GaCa3O [Imma] by r2SCAN meta-GGA → formation enthalpy -1.51 eV atom⁻¹
InMgAsTe [P3m1] by r2SCAN+rVV10 → volume per atom 30.6 Å³/atom
Ag9Ru10Zr5Sc10Si [I4] by r2SCAN meta-GGA → formation enthalpy -0.49 eV atom⁻¹
ScHgO2 [C2/m], (001) face by r2SCAN meta-GGA → surface energy per unit area 0.64 J/m^2